Simulation summary

an optimally tuned hybrid with spin-orbit coupling gives La3 O6 Tl1 (space group Cmc21) a theoretical E_gap of 3.66 eV.

DFT-r2SCAN gives copper bismuth oxide (space group P4/ncc) a formation energy of -1.16 eV per atom.

r²SCAN+rVV10 predicts that Heusler Co2NbAl (space group Fm-3m) has a magnetic moment of 0.50 μB/atom. When Co2NbAl (Fm-3m) is measured, the saturation moment per atom is 0.338 μB (at 4.2 or 5 K).

DFT-r2SCAN gives RbCaI3 (space group Pnma) a bulk modulus of 14 GPa.

DFT-r2SCAN gives Cu1 Li3 N2 Sr1 (space group I41md) a magnetic moment of 0.00 μB/atom.

DFT-r2SCAN gives Ca1 F4 Sr1 (space group Cmc21) a formation energy of -4.12 eV per atom.

PBEsol+DMFT at 600 K with a fixed double counting, paramagnetic predicts that Fe2Co3Al (space group Cmmm) (double counting: fixed, bands: pbesol, kelvin: 600) has a DMFT gap in the paramagnetic phase of 0.0 eV, a DMFT long-time local moment along one axis in the paramagnetic state, maximum over sites of 2.45 Bohr magnetons and a highest DMFT-calculated instantaneous local moment along the quantization axis of 2.70 Bohr magnetons.

DFT-r2SCAN predicts that H9 Ti4 (space group I4/mmm) has a V/N of 6.6 Å³ per atom.

the RPA on the spins' coupling (on r²SCAN+U's orbitals) predicts that Mn1 O6 Sr2 Te1 (space group P21/c) has an E_AFM − E_FM (RPA) of -16 meV per magnetic atom.

DFT-r2SCAN gives orthorhombic perovskite strontium zirconate (space group Pnma) a r2SCAN-calculated ε_inf of 4.25.

DFT-r2SCAN gives Pd5Se2 (space group C2/c) an energy of the top of the occupied d states of -0.91 eV.

DFT-r2SCAN gives the Ba3 O4 Zn1(10-14) surface (space group R-3c) a surface energy γ of 0.66 J m-2.

r²SCAN+rVV10 gives B1 Rb3 S3 (space group P21/c) a formation energy of -1.23 eV per atom.

DFT-PBEsol gives Ge7 Ni4 Ti4 (space group I4/mmm) a shear modulus G of 89 GPa and an elastic modulus of 225 GPa.

r²SCAN+rVV10 gives Ge1 Rb2 S3 (space group C2/m) a bulk modulus of 20 GPa.

DFT-r2SCAN gives the Ru2 Ta1 Ti1(331) surface (space group Fm-3m) a vacuum work function of 4.08 eV.

AFQMC on cohesion (against r²SCAN) gives Ag2 Ca1 Ge1 Se4 (space group P-42m) a cohesive energy correction ΔE_coh from AFQMC of 0.01 eV per atom.

the RPA on formation and cohesion (on r²SCAN's orbitals) gives TiZn2 Laves phase an E_coh (RPA) of 2.42 eV per atom.

DFT-r2SCAN gives Co1 Mn1 (space group Pm-3m) a bulk modulus of 206 GPa.

DFT-r2SCAN gives N4 Sc1 Zr3 (space group Pm-3m) a V/N of 11.9 Å³ per atom.

r²SCAN+rVV10 predicts that the As2 Sb4 Se3(20-3) surface (space group C2/m) has a surface energy γ of 0.29 J m-2.

DFT-r2SCAN gives the Ca3 Li4 N6 Si2(100) surface (space group C2/m) a surface energy γ of 1.33 J m-2.

a test of r²SCAN+U's magnetic order (no splitting calculated) gives CuCrTeO6 (space group P42nm) (remark: not an altermagnet) an average altermagnetic splitting ⟨ΔE⟩ from HSE06 of 0.000 eV.

DFT-r2SCAN predicts that yttrium hexaboride (space group Pm-3m) has a density ρ of 3.73 g/cc, an E_hull (compound itself excluded from the hull) of 13 meV atom⁻¹, a cohesive energy per atom of 6.36 eV per atom and a total DOS at the Fermi energy of 0.11 per eV per atom. When YB6 (Pm-3m) is measured, the density is 3.7 g/cm³.